First-principles data

Compound, Symmetry, System, Method, Remark, Result
platinum silicide(201) surface, No. 62, "outer planes as cut: Si/Si/Pt/PtSi at depths of 0.0/0.3/0.6/0.9 Å, axes: 5.7 × 3.6 × 6.0 Å", r²SCAN+rVV10//rev-vdW-DF2, not checked against measurements, surface energy per unit area (at mid-range chemical potentials) 1.97 J/m²
Ni2Si, Pnma, "randomly placed Si vacancies, 6.2 per 100 lattice sites, or 19% of the Si sites", LDA on PBEsol geometries, -, DOS at EF 0.51 states/(eV atom)
*CH3C(C)CCH2 + *O → *CH3C(C)CCH + *OH on Ru(0001), -, -, rev-vdW-DF2, this method missed its lab check, ΔE‡ from the separately adsorbed reactants 1.48 eV
"In-Ga-Zn oxide (amorphous, 1:1:4 metal atomic ratio)", -, "Ga atom (neighbours O at 1.80, 1.82, 1.85 and 1.94 Å; nearest metal Zn at 2.67 Å; 3.08 Å from the defect) at an O vacancy (charge +2; the missing O was bonded to 2 Ga and 1 Zn; nearest metals Zn at 2.6 Å, Ga at 3.0 Å, Zn at 3.1 Å, Ga at 3.1 Å and In at 3.1 Å)", r²SCAN, "not checked against measurements; a learned potential made the glass; includes a lasting rearrangement of the glass; without the cell's charged background, about 0.2 eV higher per unit of positive charge; with the core hole its sign may differ", initial-state Ga 1s core-level binding energy shift relative to the Ga average in the defect-free film 0.18 eV; initial-state Ga 1s core-level binding energy shift relative to the same atom in the defect-free structure 0.24 eV
second intermediate in the aqueous cleavage of the Mo-O bond of MoO2(OH)-OMoO2OH (a cluster model of MoO3) by HO2⁻ (keeping its O-O bond), -, "3 further explicit waters, etchant at 1 mol/L, a path on which the metal first binds the new group; at this point: with the bond whole and a new group other than water on the metal", B3LYP-D4/C-PCM, -, r(Mo–O_leaving) 1.909 Å
ZnCu, No. 221, "(110) APB, with a shift of 1/2[1-11]", RPBE on r²SCAN geometries, the same calculation in r2SCAN missed its lab check, fault energy per unit area 78.4 mJ/m²
V_O in a-InGaZnO4, -, "Fermi level at the conduction band minimum, against ½O2", HSE06 (relaxed in HSE06), a learned potential made the glass; not checked against measurements, "root-mean-square deviation of the formation energy from its site average, charge +2 0.59 eV"
B solute atom at the Σ3 (111) symmetric tilt grain boundary about [1-10] in fcc Rh, -, one solute atom per 0.75 nm², r²SCAN, only its sign was checked against measurements; the host has moments that may be an artifact, "Rice-Wang strengthening energy per solute atom (positive = strengthening, negative = embrittling), solute in its most stable site on either fracture surface -0.33 eV; segregation-induced change in ideal work of fracture per unit area, solute at its most stable site on either fracture surface -0.07 J/m²"
Ti3AlC(001)/m-HfO2(001)/Ti3AlC(001) stack, -, "Al on Hf's site (2.8 Å into the monoclinic HfO2(001) from the electrode's outer plane; nearest its centre are Al at 0.0 Å, O at 1.8 Å and O at 1.8 Å) in a stack", PBEsol on r²SCAN geometries, atoms' shifts narrowly missed their lab check; one small model of the interface; the stack's own moments are left out, "defect-induced Hf 4f core-level binding-energy shift without final-state effects, for an individual atom 3.5 Å from the defect centre -0.14 eV; defect-induced Hf 4f core-level binding-energy shift without final-state effects, for an individual atom 3.6 Å from the defect centre 0.04 eV; defect-induced O 1s core-level binding-energy shift without final-state effects, for an individual atom 3.7 Å from the defect centre -0.02 eV"
H-passivated Si(001)-(2×1) with rebonded SB step edges, -, "reaction Si2H6(g) + H* → Si2H5* + H2(g) (exchange with a surface group; the molecule's Si atom gives one of its own H atoms to the leaving group, and takes the surface's) at a surface Si atom that is rebonded to a step, 4.73 nm² cell", RPBE//r²SCAN+rVV10, not checked against measurements, "Ea (relative to the adsorbed state) 1.88 eV; saddle-point energy relative to the separated reactants 2.23 eV; Eb,rev referenced to the adsorbed products 2.01 eV; overall energy barrier including desorption (largest rise from any state to a later one) 2.23 eV"
"bare WC(0001), ending in W", -, "reaction aniline → NHPh* + H* (by N-H scission), 0.88 nm² cell", optB88-vdW//r²SCAN+rVV10, not checked against measurements, energy change of reaction from isolated reactants to adsorbed products -3.08 eV
amorphous HfO2 film surface with an areal OH density of 6.7/nm², -, "reaction O-H* + BuCCH → O-(BuCCH·H)* (BuCCH = 1-hexyne), 1.19 nm² cell, gas at 10 Pa", transition-state theory on ωB97M-V//r²SCAN+rVV10, r2SCAN+rVV10 missed its lab check on sticking probabilities; a lower path may exist; one patch of a glass that a learned potential made, "log10 of the first-order rate constant for reaction of the adsorbed species, in s⁻¹, at 250 °C -6.9"
amorphous In-Ga-Zn oxide (In:Ga:Zn = 1:3:6), -, "O atom (bonded to 1 Ga and 3 Zn; 3.16 Å from the defect) at an O vacancy holding two H (charge +2; as one H on metal and a hydroxyl; the missing O was bonded to 1 Ga and 3 Zn; nearest metals Ga at 1.8 Å, Zn at 2.1 Å, Zn at 2.3 Å, Zn at 2.8 Å and Zn at 3.3 Å)", LAK on r²SCAN geometries, such values missed their lab check; a learned potential made the glass; the structure isn't a minimum in HSE06, NQCC C_Q for ¹⁷O 3.49 MHz
a-InZnO (In:Zn = 2:1), -, "In atom (neighbours O at 2.08, 2.11 and 2.14 Å; nearest metal In at 3.39 Å; 2.0 Å from the defect) with the most spin in its sphere at an O vacancy (charge +1; the missing O was bonded to 3 In; nearest metals In at 2.0 Å, In at 2.1 Å, In at 2.9 Å, In at 3.2 Å and In at 3.7 Å)", r²SCAN, not checked against measurements; a learned potential made the glass; it may ionize in a larger cell; this method's Ga and In couplings were 30 to 70% too small in two measured radicals; the isotropic part lacks core polarization; this form is never the stable one in HSE06, ¹¹⁵In isotropic hyperfine coupling constant 3698 MHz; weakest principal hyperfine coupling to the indium-115 nucleus 3638 MHz; intermediate-magnitude principal value of the ¹¹⁵In hyperfine tensor 3642 MHz; ¹¹⁵In HFCC (largest-magnitude principal component) 3814 MHz
"In-Ga-Zn oxide (amorphous, 5:1:3 metal atomic ratio)", -, "In atom (bonded to 6 O; to 5 O without the defect; 2.67 Å from the defect) at interstitial H (charge -1; as a hydroxyl; nearest metals Zn at 2.4 Å, In at 2.6 Å, Zn at 2.6 Å, In at 2.7 Å and Zn at 2.9 Å)", LAK on r²SCAN geometries, "such values missed their lab check, which had only other elements; a learned potential made the glass; it may ionize in a larger cell; metals trap two of the electrons, and in HSE06 such forms are almost never as stable as charge +1; includes a lasting rearrangement of the glass; the sign means little, as η is near 1", ¹¹⁵In quadrupolar coupling constant C_Q -213 MHz
a-Si3N4 surface bearing 4.3 NH2 groups and 4.3 NH groups per nm², -, "reaction N-H* + EtI → N-C2H5* + HI (EtI = iodoethane), 1.16 nm² cell, gas at 10 Pa", transition-state theory on rev-vdW-DF2//r²SCAN+rVV10, this method missed its lab check on sticking probabilities; its edge-sharing tetrahedra may be unusually reactive; one patch of a glass that a learned potential made; the slab has a lower form, "Arrhenius activation energy Ea with the adsorbed state as initial state, T = 250 °C 1.17 eV; log10 of the first-order rate constant for reaction of the adsorbed species, in s⁻¹, at 250 °C 1.4; log10 of the reactive sticking probability at 250 °C -11.0"